DFT results

We ran r2SCAN on TiSnPt$_{2}$S$_{8}$ (space group C2/m) and found that its atomic volume is 21.1 Å³ per atom.
When Co3AgCu3 (space group Imm2) is calculated with PET-OMat-S (machine-learned potential), the enthalpy of formation is 0.18 eV atom⁻¹.
We ran PET-OMat-S (machine-learned potential) on Nb$_{8}$Fe (space group I4/mmm) and found that its atomic volume is 17.5 Å³ per atom.
We ran PBE+U on Rb$_{2}$Ni$_{2}$ZnO$_{4}$ (space group C2/c) and found that its atomic volume is 16.1 Å³ per atom.
When LiCdSeH (space group R$\bar{3}$m) is calculated with PET-OMat-S (machine-learned potential), the compression modulus is 25 GPa.
We ran PBEsol+DMFT on CuCoSnSe$_{4}$ (space group Imma) (under biaxial strain of +2% in the (001) plane) and found that its theoretical energy gap is 0.00 eV.
We ran PET-MAD-S 1.6 (machine-learned potential) on δ-TiH$_{2}$ (space group Fm$\bar{3}$m) (under uniaxial strain of +1% in the [110] direction) and found that its lowest Γ-point phonon frequency excluding acoustic modes (imaginary reported as negative) is 1139 cm^-1.
When HgSbAs (space group R3m) is calculated with HSE06+D3(BJ), the DOS within ~0.2 eV of E$_{F}$ is 0.172 states/eV per atom and the average electron speed at the Fermi level is 7.125 10⁵ m/s.
When CoRhAl$_{5}$ (space group R3m) is calculated with PET-OMat-S (machine-learned potential), the elastic stiffness coefficient c$_{44}$ is 47.10 GPa, the Poisson's ratio (Voigt–Reuss–Hill average) is 0.293, the longitudinal acoustic velocity (polycrystalline average) is 6.171 km/s, the transverse sound velocity v$_{t}$ of the polycrystalline aggregate is 3.336 km/s and the Debye characteristic temperature from elastic data is 452.7 K.
When Ca6SnSiO2 (space group P4/mmm) (P4/mmm order with 33% unlike pairs) is calculated with HSE06, the relative energy vs. Fm$\bar{3}$m ordering is -4.048 meV atom⁻¹.
We ran MACE-MPA-0 (machine-learned potential) on Mg$_{2}$Cd$_{2}$ZnSe$_{5}$ (space group R3m) and found that its atomic volume is 21.7 Å³ per atom.
When SrMnP (space group P4/nmm) is calculated with r2SCAN (remark: doubtful), the atomic volume is 22.6 Å³ per atom.
We ran r2SCAN+rVV10 on Zr$_{2}$O (space group P$\bar{3}$m1) and found that its theoretical energy gap is 0.00 eV.
When Cd$_{2}$Pb$_{4}$I$_{11}$Br (space group Pm) is calculated with r2SCAN+rVV10, the theoretical smallest valence-to-conduction band gap at the same k-point is 2.326 eV.
We ran r2SCAN+D3(BJ) on NbSI2 (space group C2) (remark: doubtful) and found that its harmonic average of the effective mass of holes over crystal directions is 5.523 m_0.
When ordered Hf$_{0.5}$Ti$_{0.5}$Se$_{2}$ (space group C2/m) is calculated with r2SCAN+D3(BJ), the enthalpy of formation is -1.42 eV atom⁻¹.
We ran N12 on BiAs$_{7}$S$_{12}$ (space group Pm) (remark: doubtful: it includes the strain energy of another functional's geometry) and found that its enthalpy of formation is -0.08 eV atom⁻¹.
When Ag$_{4}$C$_{4}$N$_{4}$Te$_{3}$S (space group Pm) is calculated with TASK (remark: doubtful), the optical constant k at λ = 589 nm is 0.000.
We ran PBEsol on Pb$_{2}$SnCdTe$_{4}$ (space group R3m) (R3m ordering, 30% unlike pairs) and found that its enthalpy of formation is -0.32 eV atom⁻¹.
When Rb2TeI6 (space group Fm-3m) is calculated with PBEsol, the atomic volume is 42.4 Å³ per atom.
When W3S2Se2Te2 (space group P3m1) (at 1.5 GPa) is calculated with PET-OMat-S+D3(BJ) (machine-learned potential), the atomic volume is 20.4 Å³ per atom.
When Ti$_{4}$CoRh (space group P4/mmm) is calculated with LDA, the DOS within ~0.2 eV of E$_{F}$ is 0.726 states/eV per atom.
We ran WC on MnCo$_{2}$Pd$_{5}$ (space group Cmmm) and found that its DOS within ~0.2 eV of E$_{F}$ is 0.941 states/eV per atom, its spin polarisation in the vicinity of the Fermi level is -55.27 % and its largest single-site spin moment (m$_{max}$) is 3.550 μ_B.
When InGaPSb (space group P3m1) is calculated with PBE0-1/3, the atomic volume is 26.8 Å³ per atom.
We ran PBEsol on IrRhIn$_{4}$ (space group P4/mmm) and found that its enthalpy of formation is -0.22 eV atom⁻¹.
When C6H4BrNO (space group P21/c) (at 2 GPa) is calculated with HSE06+D3, the theoretical energy gap is 4.03 eV.
We ran HSE06 on Pd$_{8}$Sn$_{2}$Bi (space group C2/m) (under uniaxial strain of -0.8% in the [100] direction) and found that its DOS within ~0.4 eV of E$_{F}$ is 0.335 states/eV per atom, its strain energy E$_{s}$ is 0.275 meV atom⁻¹ and its σ (uniaxial, tension positive) is -0.537 GPa.
When MnP-type NiSi (under +6.75% shear between [001] and [010]) is calculated with HSE06, the theoretical energy gap is 0.00 eV. As measured, unstrained NiSi (Pnma) has a band gap of 0 eV (metallic, no gap).
When Cd2HgMgTe4 (space group Cm) is calculated with PET-OMat-S (machine-learned potential) (remark: without LO-TO splitting), the ω$_{max}$(Γ) is 238 cm^-1.
When In$_{2}$SnC (space group P6$_{3}$/mmc) is calculated with WC, the DOS within ~0.2 eV of E$_{F}$ is 0.268 states/eV per atom.
When KNbS$_{2}$ (space group P$\bar{6}$m2) is calculated with PBEsol, the enthalpy of formation is -1.30 eV atom⁻¹.
When NbSb (space group P213) is calculated with HSE06, the enthalpy of formation is -0.32 eV atom⁻¹.